DFT results

* vacancy-compensated Cd-doped HfO2 (monoclinic, P21/c) with 3.12% Cd on cation sites and 1.56% vacancies on O sites, cell and ions relaxed to zero stress, single Hf31CdO63 SQS cell: r2SCAN+rVV10 effective coordination number of Cd 5.6, mean bond length of Cd 2.248 Å, effective coordination number of Hf 6.7, mean bond length of Hf 2.123 Å, effective coordination number of O 3.4, mean bond length of O 2.126 Å